At the GGA-PBEsol level, zirconium replacing molybdenum at the 71-degree mixed (1/2)⟨111⟩ dislocation in molybdenum (Mo) in No. 229 (Burgers vector 1/2⟨111⟩, line along ⟨111⟩, glide plane (110), one defect per 8.1 Å of line) shows a shortest interatomic distance to Zr at the core of 2.76 Å, a q_Löwdin(Zr) at the dislocation core of -0.02 e, a lowest-energy site to core center distance of 2.3 Å and an excess Voronoi volume of its most stable site in the clean dislocation core of 12.4 %.